Simulation summary

According to HSE06 hybrid DFT, TaNb3Ru12 (Im-3m) has a formation energy of -0.21 eV/atom.
At the HSE06 hybrid DFT level, the (1 0 0) CdVO3 surface (Pnma) (14.3 Å film) shows a net magnetic moment of 0.20 μB/atom.
At the r2SCAN+D3(BJ)-ATM level, an Al dopant on a Ga site (Al_Ga) in In2GaSb3 (P2_1) (1 in 4) (remark: doubtful: it includes the strain energy of another functional's geometry) shows a substitution energy of -0.10 eV.
According to DFT-LDA, a Rh dopant on an Ag site (Rh_Ag) in chalcopyrite silver gallium diselenide (1 in 8) (remark: doubtful) has a net spin moment of the cell of 0.327 μB and a largest spin moment on one atom of 0.202 μB.
According to HSE06 hybrid DFT, the (0 1 0) HfPt3Pd4 surface (Immm) (9.9 Å film) has a work function of 4.85 eV.
At the r2SCAN meta-GGA level, a neutral Ca interstitial in SrCa3Pd4 (P4/mmm) (32-atom cell) shows a largest shift of a host atom of 1.320 Å.
According to DFT (PBEsol), neutral C in an interstitial position (C_i) in D019 Co3Pt (24-atom cell) has a density of states within about 0.4 eV of the Fermi level of 0.942 states/eV per atom, a spin polarisation near the Fermi level of -52.38 %, a net spin moment of the cell of 31.21 μB and a largest spin moment on one atom of 1.791 μB.
According to DFT (PBEsol), the (11-20) MgCd3STe3 surface (R3m) (4.5 Å film) has an ionization energy of 5.68 eV.
According to SevenNet-l3i5 (machine-learned potential), the (11-20) KTlCl2 surface (R3m) (4.3 Å film) has a surface energy of 0.12 J/m2.
At the rVV10 level, an atomically thin sheet of W2S3Te (P2/m) (1 layer) (remark: doubtful) shows an ionization energy of 4.97 eV.
At the MACE-MPA-0 (machine-learned potential) level, the (0 1 0) Sc6GeTe5 surface (C2/m) (12.2 Å film) shows a surface energy of 0.53 J/m2.
At the r2SCAN meta-GGA level, the (11-20) AcCuTeO6 surface (P312) (7.8 Å film) shows a mean distance to the nearest neighbour of 1.922 Å, a distance between the film's outermost nuclei of 6.926 Å and a shortest distance between two atoms of 1.777 Å.